First-principles data

compound, space group, system, method, E_surf [J/m2]
(101̄4)-oriented Ba₃ZnO₄ surface, No. 167, -, r²SCAN, 0.66
InTa2Se4, Imm2, (010) surface, r²SCAN+rVV10, 0.19
(101̄2)-oriented ordered Sc₄.₅Al₁.₅N surface, No. 164, -, r²SCAN, 1.57
(100)-oriented CaCe₂ThN₄ surface, No. 139, -, r²SCAN, 0.83
(112̄0)-oriented ordered Hf₀.₅Zr₀.₅ surface, No. 187, -, r²SCAN, 1.87
(103)-oriented Li₃Sr₃Ni₄N₄ surface, No. 71, -, r²SCAN, 0.83
(116)-oriented chalcopyrite CdGeP₂ surface, No. 122, -, r²SCAN, 0.78
(121)-oriented Cs₂Rb₂O surface, No. 55, -, r²SCAN+rVV10, 0.12